Calculated properties

Q: What does r2SCAN give for a complex of the H interstitial and Be on the Si site in 4H-silicon carbide (4H polytype, charge -1, nearly C3v symmetry)?
A: The bond length H-C (at the defect) is 1.075 Å, the bond length Be-H (at the defect) is 1.566 Å and the net spin moment is 0 μB.